1. bulk GaP (F-43m) in which 3.12% of the phosphorus sites are occupied by sulfur (impurity density 7.7×10²⁰ cm⁻³), neutral dopants on a regular lattice, r2SCAN cell of the dopant-free crystal: r2SCAN (remark: not checked against measurements) change in Fermi level penetration into the conduction band caused by the spin–orbit interaction (undoped host, rigid-band model, matched electron concentration) 0.000 eV
2. α-Ga2O3 (R-3c) with Hf on 6.25% of the Ga sites (2.6×10²¹ cm⁻³), periodic array of neutral dopants, at the undoped r2SCAN lattice: r2SCAN (remark: not checked against measurements) change in Fermi level penetration into the conduction band caused by the spin–orbit interaction (undoped host, rigid-band model, matched electron concentration) 0.000 eV